Computed values

1. Pb2Cs2BrCl5 (I4/mmm, No. 139): LDA computed energy gap 1.57 eV
2. CdGeSe3 (R3m, No. 160), sheet, 3 layers thick: r²SCAN (remark: doubtful) work function 6.59 eV
3. ZnMnOTe (P3m1, No. 156): PBE unit cell dimension a 3.911 Å, c-axis length 6.244 Å, mass per unit volume 5.298 g/cc, mean distance to the closest neighbouring atom 2.193 Å, separation of the closest pair of atoms 1.965 Å
4. BN (boron nitride) (P-6m2, No. 187), sheet, 2 layers thick: LDA (remark: doubtful) ionisation energy 6.14 eV
5. rock-salt tantalum monocarbide (Fm-3m, No. 225), (110) surface plane, film 6.3 angstroms in thickness: PBEsol work function 4.27 eV [observed: TaC (Fm-3m): work function 3.93 eV (298 K)]
6. zinc-blende aluminium arsenide, (110) surface plane, film 22.3 angstroms in thickness: revTPSS electron affinity χ 4.40 eV [observed: AlAs (zincblende, F-43m): electron affinity 3.5 eV (298 K)]
7. cubic indium(III) nitride, (110) surface plane, film 8.9 angstroms in thickness: AM05 ionisation energy 5.16 eV
8. TaTiCN (R3m, No. 160), neutral nitrogen-site vacancy, 28-atom cell, μ_i = μ_i(pure element): PET-OMat-S (machine-learned potential) E_form 1.81 eV
9. GaLu2Mg (Fm-3m, No. 225), (110) surface plane, film 10.0 angstroms in thickness: SCAN work function 3.94 eV
10. Zr6CN5 (C2/m, No. 12), (100) surface plane, film 4.9 angstroms in thickness: SevenNet-0 (machine-learned potential) surface energy 2.29 J/m^2
11. Al6As3PSb2 (C2, No. 5): PBEsol reciprocal of the direction-averaged inverse hole effective mass 0.223 mₑ, modulus of rigidity (Hill average) 35.57 GPa, VRH-averaged elastic modulus E 90.64 GPa, maximum zone-centre phonon frequency ω_max of the modelled cell 392.9 1/cm, enthalpy of mixing ΔH_mix from the I-4m2 end members Al3As2Sb and Al3P2Sb 1.300 meV per atom, polycrystalline Poisson's ratio ν (Hill average) 0.274
12. GaTlSSe (P3m1, No. 156): HSE06@PBE (remark: doubtful: the step to a band edge, which was taken from another method's bands, may not hold here) computed energy gap 0.00 eV